HSE gives MgBe2SeS2 [No. 9] (+2.4% axial strain along [001] at fixed cross-section) a mean nearest-neighbour distance of 2.186 angstrom, a shortest Mg–X distance (X in the first shell) of 2.426 angstrom and a d_max from Mg to its first coordination shell of 2.540 angstrom.
GGA-PBEsol predicts that ZrNbSe4 (zirconium niobium selenide) [No. 119] (-1.5% axial strain along [001] at fixed cross-section) has a mean nearest-neighbour distance of 2.592 angstrom, a shortest Nb–X distance (X in the first shell) of 2.593 angstrom and a d_max from Nb to its first coordination shell of 2.607 angstrom.
GGA-PBEsol gives La2TiTe (lanthanum titanium telluride) [No. 166] (with the lattice vectors of La2IrTe) a mean nearest-neighbour distance of 3.074 angstrom and an average Ti-site bond length (6 nearest neighbors) of 3.069 angstrom.
r²SCAN gives beta-molybdenum disilicide (biaxially strained by +2.4% in the (10-10) plane, cell otherwise fixed) a mean nearest-neighbour distance of 2.605 angstrom, a shortest Si–X distance (X in the first shell) of 2.595 angstrom and a d_max from Si to its first coordination shell of 2.717 angstrom.